fcc Cu symmetric tilt Σ5 (310)/[001] GB with Be solute, substituting on the most open Cu site, one solute atom per 0.81 nm² by DFT-r2SCAN (remark: this method missed its lab check) → segregation energy from a substitutional site in bulk Cu (negative if bound) 0.42 eV